cubic Sc2O3 [Ia-3], Mg-on-Sc substitution, 24d site, 6-fold O coordination, mean distance 2.12 Å; r2SCAN with HSE06 band edges + a polaron self-interaction correction (remark: a charge may not be stable; the host's gap may be too narrow; the carriers probably lie mostly on the host's atoms; this method missed its lab check); acceptor ionization energy (0/-) 1.06 eV; trap depth Ec − Et (0/-) 4.63 eV
2H-WS2 [P63/mmc], vanadium (V, which isn't a vacancy) on W's site; r2SCAN+rVV10 with HSE06 band edges + a hydrogenic model with r2SCAN's band mass (remark: less sure for a partly filled d or f shell; this method missed its lab check); acceptor ionization energy (0/-) 0.09 eV; trap depth Ec − Et (0/-) 1.49 eV
ZrSiO4 [I41/amd], As on O's site; r2SCAN with HSE06 band edges (remark: an unsure finite-size correction; the host's gap may be too narrow; this method missed its lab check); trap level Et − Ev (5+/3+) 2.40 eV; trap depth Ec − Et (5+/3+) 4.05 eV; trap level Et − Ev (3+/+) 2.73 eV; trap depth Ec − Et (3+/+) 3.72 eV
4H-SiC, Ni-on-Si substitution, ground-state configuration in each charge state; DD-r2SCAN (remark: not checked against measurements); trap level Et − Ev (-/2-) 2.46 eV; rate of change with pressure of ET − EV for the (-1/-2) level 12 meV/GPa; pressure coefficient of EC − ε(-1/-2) -9 meV/GPa
ZnGaInO4 [P2/m], Se-on-O substitution, cation-ordered structure, O site coordinated by 1 Ga + 3 In, average distance 2.15 Å, total magnetic moment 1 μB for q = +3 and 0 μB for q = +2, metastable configuration for q = +2; HISS (remark: it has rearranged away from the named sites; one charge is never the lowest (negative U); an unsure charge correction; this method missed its lab check); trap level Et − Ev (3+/2+) 1.07 eV; trap depth Ec − Et (3+/2+) 2.98 eV
monoclinic HfO2, As-on-O substitution, 3-fold Hf-coordinated O site, mean distance 2.08 Å, total magnetic moment 0 μB for q = +5 and 1 μB for q = +4, metastable configuration for q = +4; DD-r2SCAN (remark: it has rearranged away from the named sites; one charge is never the lowest (negative U)); trap level Et − Ev (5+/4+) 3.17 eV; trap depth Ec − Et (5+/4+) 3.41 eV
additional Mo atom in organosilicate glass (SiCOH) containing one CH3 group for every three Si, mean over the most stable site of each cell; r2SCAN (remark: not checked against measurements; the glass is a bond-switching model); trap level Et − Ev (2+/+) 1.98 eV; trap level Et − Ev (+/0) 3.54 eV
alpha-Sb2Te3, As-on-Te substitution, at the 6c position, 3 × Sb at ⟨d⟩ = 3.00 Å; r2SCAN+rVV10 with HSE06 band edges + a hydrogenic model with r2SCAN's band mass (remark: an unsure finite-size correction; spin-orbit coupling matters here, and is left out; this method missed its lab check); acceptor ionization energy (0/-) 0.00 eV; trap depth Ec − Et (0/-) 0.43 eV
zinc-blende Ge0.5Si0.5 [F-43m], Y-on-Ge substitution; DD-RSH-CAM (remark: not converged with the cell's size; a charge may not be stable; this method missed its lab check); trap level Et − Ev (+/0) 0.17 eV; donor ionization energy (+/0) 0.84 eV; acceptor ionization energy (0/-) 0.22 eV; trap depth Ec − Et (0/-) 0.79 eV
W vacancy (V_W) in an unsupported 2H-WSe2 monolayer; HSE06 (remark: such values missed their lab check); trap level Et − Ev (+/0) 0.13 eV; donor ionization energy (+/0) 1.95 eV; (+1/0) charge transition level relative to the vacuum level -5.35 eV; acceptor ionization energy (0/-) 1.10 eV; trap depth Ec − Et (0/-) 0.97 eV; (0/-1) charge transition level relative to the vacuum level -4.37 eV
ordered In0.125Al0.875N [Cm], B-on-N substitution, atomically ordered alloy, substitution at the 2a Wyckoff site, 4 neighbouring Al atoms, average site–Al distance 1.94 Å; DD-RSH-CAM; trap level Et − Ev (4+/+) 1.92 eV; trap depth Ec − Et (4+/+) 3.31 eV; trap level Et − Ev (+/0) 2.36 eV; donor ionization energy (+/0) 2.87 eV; acceptor ionization energy (0/-) 3.11 eV; trap depth Ec − Et (0/-) 2.11 eV
Al3YN4 [Cm], B in an interstitial position, chemically ordered alloy; G0W0@r2SCAN + r2SCAN relaxation energies (remark: a charge may not be stable; a lower state may be missing; the host's gap may be too narrow; not converged with the cell's size; not checked against measurements); trap level Et − Ev (-/2-) 3.86 eV